Sr2CaO3 (space group Fddd) by r²SCAN shifted to the HSE06 gap -> direct absorption onset at α = 1 μm⁻¹ 5.03 eV, calculated E_onset − E_g 0.13 eV, direct absorption onset at α = 10 μm⁻¹ 5.34 eV, direct-transition absorption coefficient α(589 nm) 0.00 per μm, ideal solar cell efficiency for a 0.5 μm thick absorber with direct absorption only 0.0 %
Sr2Ge2S5 (space group P21/c, No. 14) by r²SCAN shifted to the HSE06 gap -> direct absorption onset at α = 1 μm⁻¹ 3.24 eV, calculated E_onset − E_g 0.11 eV, direct absorption onset at α = 10 μm⁻¹ 3.55 eV, direct-transition absorption coefficient α(589 nm) 0.00 per μm, ideal solar cell efficiency for a 0.5 μm thick absorber with direct absorption only 2.6 %
HfBr4 (space group P2/c, No. 13) by r²SCAN+rVV10 shifted to the HSE06 gap -> direct absorption onset at α = 1 μm⁻¹ 4.31 eV, calculated E_onset − E_g 0.16 eV, direct absorption onset at α = 10 μm⁻¹ 4.48 eV, direct-transition absorption coefficient α(589 nm) 0.00 per μm, ideal solar cell efficiency for a 0.5 μm thick absorber with direct absorption only 0.0 %
vergasovaite (Cu3MoO5(SO4)) by r²SCAN shifted to the HSE06 gap -> direct absorption onset at α = 1 μm⁻¹ 3.59 eV, calculated E_onset − E_g 0.04 eV, direct absorption onset at α = 10 μm⁻¹ 3.96 eV, direct-transition absorption coefficient α(589 nm) 0.00 per μm, ideal solar cell efficiency for a 0.5 μm thick absorber with direct absorption only 0.9 %